formula & symmetry & method & result \\
\hline
ordered Mg$_{0.5}$Zn$_{0.5}$Mn$_2$S$_4$ & I$\bar{4}$m2 & DFT-r2SCAN & largest magnetic moment from the spin density integrated over an atomic sphere 3.64 μ_B; average spin splitting within 1 eV below the valence band maximum 0.142 eV; mean spin splitting ⟨ΔE$_s$⟩ of the empty bands (lowest 1 eV) 0.050 eV; maximal spin polarization P of the charge current 25 %; energy of the lowest competing magnetic order relative to the lowest altermagnetic order 3.8 meV per magnetic atom \\
La$_2$ScAl & P2$_1$/m & DFT-r2SCAN & calculated band gap E$_g$ 0.00 eV \\